crystal  symmetry  case  method  remark  result
Al5As4Sb  Imm2  +2.4% biaxial strain in the (001) plane  HSE06  -  lattice constant a 4.179 Å; lattice constant b 20.92 Å; lattice constant c 5.634 Å; density 3.752 g/cm³; mean distance to the nearest neighbour 2.496 Å; shortest distance from Al to its first shell of neighbours 2.474 Å
Fe5In  P-3m1  -  PET-OMat-S (machine-learned potential)  -  shear modulus (Hill average) 49.44 GPa; Young's modulus (Hill average) 131.1 GPa; elastic constant C11 225.6 GPa; elastic constant C12 94.59 GPa; elastic constant C13 64.55 GPa; elastic constant C33 230.2 GPa
Sr3PtAl2InSn2  Amm2  -  rMS-RPBEl  doubtful: it includes the strain energy of another functional's geometry  formation energy -0.55 eV/atom
Mg5ZnS4Te2  P3m1  -  HSE06  -  calculated smallest direct gap 1.733 eV; hole mass (harmonic mean over directions) 0.472 m_e
LaInHgTe3  Cmcm  -  r2SCAN  -  hole mass (harmonic mean over directions) 0.328 m_e
C6H14AgN4O12  P-1  -1% biaxial strain in the (001) plane  r²SCAN+D3(BJ)  -  longest distance from Ag to its first shell of neighbours 2.170 Å; strain normal to the (001) plane 0.909 %
CuCNTe  P63mc  -  r2SCAN  -  onset of strong absorption (10 per μm) 3.035 eV; reflectance at 589 nm 19.74 %; refractive index at 589 nm 2.579; extinction coefficient at 589 nm 0.214; refractive index at 193 nm 1.935; extinction coefficient at 193 nm 1.028
Ag2InNiF8  P2/m  -  rev-vdW-DF2  -  formation energy -1.76 eV/atom